With r2SCAN+rVV10, we obtain for C11H13N3O3 (space group P21, no. 4) a distance to the next valence band of 0.00 eV.
With r2SCAN+U, we obtain for CsV3O(PO4)(P2O7)2 (space group Cm, no. 8) a mean electron effective mass of 6.20 electron masses.
With DFT (r2SCAN), we obtain for Eu3Y(PO4)4 (space group Cm, no. 8) an elastic constant (C46) of 28.4 GPa.
Calculations on Hf3NbO (space group Pm-3m, no. 221) with DFT (r2SCAN) yield a colour CIELAB (L*) of 80, a colour CIELAB (a*) of 0.00, a colour CIELAB (b*) of 6 and a colour CIELAB (C*) of 6.
With DFT (r2SCAN), we obtain for YAgZn10 (space group Pmmm, no. 47) a states at the Fermi level of 0.28 per eV per atom.
With r2SCAN + spin-orbit coupling, we obtain for CaGa2Se2S2 (space group Cccm, no. 66) a valence spin splitting of 0.00 meV, a valence spin splitting coefficient α of 0.00 eV Å, a conduction spin splitting of 0.00 meV and a conduction spin splitting coefficient α of 0.00 eV Å.
With DFT (r2SCAN), we obtain for La2In3Si2 (space group C2/m, no. 12) a states at the Fermi level per eV per atom of its element (La 5d) of 0.47, a states at the Fermi level per eV per atom of its element (La 4f) of 0.082, a states at the Fermi level per eV per atom of its element (In 5s) of 0.061, a states at the Fermi level per eV per atom of its element (In 5p) of 0.22 and a states at the Fermi level per eV per atom of its element (Si 3p) of 0.17.
With r2SCAN shifted to the HSE06 gap, we obtain for Cs3DyF6 (space group C2/m) (remark: 4f levels left out) an onset of direct absorption at 1 per μm of 8.33 eV, a calculated onset above band gap of 0.21 eV, an onset of direct absorption at 10 per μm of 9.45 eV, a direct absorption at 589 nm of 0.00 per μm and an efficiency of an ideal solar cell 0.5 μm thick by direct absorption of 0.0 %.